Computed values

| compound | space group | system | theory | remark | highest optical phonon frequency at Γ [cm-1] |
|---|---|---|---|---|---|
| IrPt5Ni3 | P31m | - | PET-OMat-S (machine-learned potential) | without LO-TO splitting | 248 |
| Nb3B4 | Immm | +4.5% shear strain between [010] and [001] | HSE | without LO-TO splitting | 771 |